Q: What does r²SCAN with HSE06 band edges give for a manganese interstitial defect (Mn(i)) in diamond cubic Si (Fd-3m, No. 227) (under the most favorable growth conditions for the defect)?
A: The defect formation energy of the +1 charge state for E_F at the valence band edge is 1.50 eV, the defect formation energy of the 0 charge state for E_F at the valence band edge is 2.25 eV and the defect formation energy of the -1 charge state for E_F at the valence band edge is 3.47 eV.

Q: What does r²SCAN+rVV10 with HSE06 band edges give for AcBi3S6 (P21/m, No. 11)?
A: The p-type doping limit above the VBM is 0.71 eV and the n-type Fermi-level limit below the conduction band edge is 0.24 eV.

Task: estimate the r2SCAN meta-GGA result for the (11-1) facet of ZrNF (P21/c, No. 14) (terminated by F over N).
Answer: surface energy σ 1.04 J/m2

Task: estimate the HSE06 hybrid DFT result for a sodium substitutional on barium (Na(Ba)) in B1 BaTe (remark: further charges may be stable).
Answer: (+/−) defect level above the top of the valence band 0.12 eV and (+/−) defect level below the bottom of the conduction band 2.18 eV

Task: estimate the DD-RSH-CAM result for Mg on Y's site in Y6SeO12 (R-3).
Answer: (+/−) defect level above the top of the valence band 2.21 eV and (+/−) defect level below the bottom of the conduction band 3.22 eV

Q: What does r²SCAN+rVV10 with HSE06 band edges give for an arsenic substitutional on tellurium (As(Te)) in ZrGeTe4 (Cmc21, No. 36) (Wyckoff site 4a, (x, y, z) = (0, 0.48, 0.47), atomic chemical potentials minimizing the defect formation energy)?
A: The formation energy for E_F in the middle of the band gap is 0.41 eV.

Task: estimate the r2SCAN meta-GGA result for a statistically disordered mixed crystal of Gd0.75Lu0.25TaO4 (P2/c, No. 13).
Answer: ΔH_mix 2.4 meV per atom, alloy interaction parameter 0.075 eV per shared site, total spin moment per atom 0.00 μ_B/atom, D_calc 9.05 g/cm^3 and relative volume deviation from Vegard's law 0.0 %

Task: estimate the HSE06 hybrid DFT result for the (001) facet of double perovskite Sr2ScNbO6 (P21/c, No. 14) (terminated by Sr2O2 over 2 O, from the bulk band edges).
Answer: electron affinity χ 0.42 eV

Q: What does r²SCAN with HSE06 band edges give for S on O's site in GaGeO3 (P-31m) (in the growth that favours it most) (remark: further charges may be stable)?
A: The defect formation energy of the 0 charge state for E_F at the valence band edge is 1.12 eV.

Q: What does r2SCAN meta-GGA give for a statistically disordered mixed crystal of Y0.125Gd0.875AlO3 (Pnma, No. 62)?
A: The average volume per atom is 10.3 Å^3/atom.

Q: What does HSE06 hybrid DFT give for an arsenic substitutional on sulfur (As(S)) in Ag3Cu3P2S8 (P1, No. 1) (1a position with (x, y, z) = (0.86, 0.82, 0.28)) (remark: further charges may be stable)?
A: The (0/−) defect level above the top of the valence band is 0.93 eV and the (0/−) defect level below the bottom of the conduction band is 1.41 eV.

Task: estimate the r2SCAN meta-GGA result for the (0001) facet of Ga3AlO6 (R-3, No. 148) (terminated by Ga over 3 O and Al).
Answer: unoccupied surface-state position below the conduction band edge 0.14 eV and mean in-plane tensile surface stress -2.7 N/m

Q: What does r²SCAN with HSE06 band edges give for Cl on O's site in yavapaiite-type BaGe(PO4)2 (C2/m) (site 4i at 0.32 0 0.88)?
A: The 300 K emission peak width (FWHM) for capture of a VBM hole by the -1 charge state is 0.84 eV.

Q: What does r²SCAN+rVV10 with HSE06 band edges give for a missing antimony atom (v(Sb)) in GaAl4Sb5 (Imm2, No. 44) (Wyckoff site 2b, x = 0, y = 0.5, z = 0.75) (remark: further charges may be stable)?
A: The (+/−) defect level above the top of the valence band is 0.61 eV, the (+/−) defect level below the bottom of the conduction band is 0.99 eV, the (−/3−) defect level above the top of the valence band is 0.96 eV and the (−/3−) defect level below the bottom of the conduction band is 0.64 eV.

Q: What does r2SCAN meta-GGA give for the (011) facet of GeB3 (Imma, No. 74) (terminated by 2 B over GeB3)?
A: The mean in-plane tensile surface stress is 0.0 N/m.

Task: estimate the HSE06 hybrid DFT result for Mn migration by the interstitial mechanism in WSe2 (P63/mmc) (bulk 2H, charge +2, unpaired electrons: 5).
Answer: migration energy for two-dimensional diffusion in the (0 0 1) plane 0.79 eV